With WC, we obtain for beta-Y2Si2O7 in C2/m a theoretical maximum gap around the Fermi energy of 4.855 eV and a theoretical gap between the highest occupied and lowest unoccupied levels of 4.855 eV.

With GGA-PBEsol, we obtain for neutral He_i in CrAl7 in Fm-3m, No. 225 (periodic cell with 32 atoms) a DOS near EF (about ±0.4 eV) of 0.484 states/eV per atom, a spin polarisation near the Fermi level of 1.11 %, a net magnetic moment of the simulation cell (spin only) of 6.691 μ_B and a maximum local spin moment of 2.637 μ_B.

With GGA-PBEsol, we obtain for neutral V_C (next to 6 Nb) in Nb2WAlC2 in P6_3mc, No. 186 (periodic cell with 48 atoms) a DOS near EF (about ±0.4 eV) of 0.405 states/eV per atom.

Calculations on neutral V_Zn (site 2 of 2) in ZnMoO4 (zinc molybdenum oxide) in C2/m, No. 12 (vs. pure elements, 24 atoms/cell) with GGA-PBEsol yield a formation enthalpy of 4.84 eV.

Calculations on Ir_Si in monoclinic distrontium silicate (1-in-4 replacement) with DFT-LDA yield a net magnetic moment of the simulation cell (spin only) of 3 μ_B and a maximum local spin moment of 1.568 μ_B.

Calculations on Nb2FeB2 in P4/mbm, No. 127 with r2SCAN meta-GGA yield a magnetic moment per atom of 0.42 μ_B/atom.

Calculations on the (010) surface of HfAuN in Pmmn (10.1 Å film) with r²SCAN+SOC yield a surface formation energy of 1.61 J/m2.

With HSE06 hybrid DFT, we obtain for the (010) surface of Pt5In in Cmmm (11.9 Å film) (remark: doubtful: it includes the strain energy of another functional's geometry) a surface formation energy of 1.95 J/m2.

With HSE06 hybrid DFT, we obtain for a (001) slab of pyroxene-type BiGaO3 (thickness t = 9.9 Å) an ionization energy of 5.15 eV.

Calculations on neutral P_As (site 2 of 3) in Ga7P3As3Sb in Cm, No. 8 (vs. pure elements, 42 atoms/cell) with r²SCAN+D3(BJ)-ATM yield a formation enthalpy of -0.11 eV.

Calculations on Mg2InAsN4 in Pmn2_1, No. 31 with r2SCAN meta-GGA yield a mean atomic volume of 12.8 Å^3/atom.

Calculations on the (11-20) surface of Nb2GaC MAX phase in P63/mmc (6.2 Å film) with HSE06 hybrid DFT yield a work function φ of 3.47 eV.

Calculations on Si_Al (site 4 of 4) in Ta2NbAl9 in I4/mmm, No. 139 (1-in-36 replacement) with GGA-PBEsol yield a substitution energy E_sub of 0.22 eV.

With r²SCAN+SOC, we obtain for a (010) slab of TaNbMoP3 in Cm, No. 8 (thickness t = 4.9 Å) a work function φ of 4.36 eV.

With HSE06 hybrid DFT, we obtain for a (110) slab of RuIrCuAl in P4mm, No. 99 (thickness t = 4.0 Å) a theoretical band-gap energy of 0.00 eV.

With r2SCAN meta-GGA, we obtain for a (11-20) slab of FeCoPt in P-6m2, No. 187 (thickness t = 4.1 Å) a theoretical band-gap energy of 0.00 eV.